PBEsol predicts that LaPtZn (space group P-6m2) has a second-order elastic constant C13 of 64.17 GPa, a second-order elastic constant C33 of 95.94 GPa, a second-order elastic constant C44 of 23.33 GPa, a direction-averaged Drude plasma frequency of 4.621 eV, a basal-plane Drude plasma energy ħω_p of 4.851 eV and a free-carrier plasma energy in the c direction of 4.123 eV.
PBEsol predicts that Ti2ZnGa (space group P4/mmm) has a second-order elastic constant C13 of 111.5 GPa, a second-order elastic constant C33 of 168.2 GPa, a second-order elastic constant C44 of 116.4 GPa, a VRH Poisson's ratio of 0.299, a polycrystalline longitudinal sound velocity of 5.665 km s⁻¹ and an aggregate shear-wave velocity V_S of 3.034 km s⁻¹.
PBEsol+D3 predicts that HgGeF6 (space group R-3) has a second-order elastic constant C13 of 34.55 GPa, a second-order elastic constant C33 of 67.47 GPa, a second-order elastic constant C44 of 31.18 GPa, a VRH Poisson's ratio of 0.327, a polycrystalline longitudinal sound velocity of 3.205 km s⁻¹ and an aggregate shear-wave velocity V_S of 1.625 km s⁻¹.
rVV10 predicts that PSeCl (space group P3m1) has a second-order elastic constant C13 of 16.75 GPa, a second-order elastic constant C33 of 42.62 GPa, a second-order elastic constant C44 of 13.41 GPa and a VRH Poisson's ratio of 0.266.
BEEF-vdW gives InAl2P2Sb (space group I-4m2) a second-order elastic constant C13 of 45.02 GPa, a second-order elastic constant C33 of 93.66 GPa, a second-order elastic constant C44 of 44.77 GPa, a VRH Poisson's ratio of 0.259, a hardness (Vickers, empirical estimate) of 5.309 GPa and a polycrystalline longitudinal sound velocity of 5.339 km s⁻¹.
PBEsol gives Zr2NiZn (space group P4/mmm) a second-order elastic constant C13 of 115.6 GPa, a second-order elastic constant C33 of 160.3 GPa, a second-order elastic constant C44 of 30.70 GPa, a VRH Poisson's ratio of 0.396, a polycrystalline longitudinal sound velocity of 4.775 km s⁻¹ and an aggregate shear-wave velocity V_S of 1.982 km s⁻¹.
HSE06 gives V2Mn (space group I4/mmm) a second-order elastic constant C13 of 141.1 GPa, a second-order elastic constant C33 of 452.9 GPa, a second-order elastic constant C44 of 115.5 GPa, a VRH Poisson's ratio of 0.281, a polycrystalline longitudinal sound velocity of 7.621 km s⁻¹ and an aggregate shear-wave velocity V_S of 4.209 km s⁻¹.
PBEsol gives ScZn3InO6 (space group R3m) a second-order elastic constant C13 of 92.14 GPa, a second-order elastic constant C33 of 211.0 GPa, a second-order elastic constant C44 of 44.33 GPa, a VRH Poisson's ratio of 0.354, a polycrystalline longitudinal sound velocity of 6.208 km s⁻¹ and an aggregate shear-wave velocity V_S of 2.949 km s⁻¹.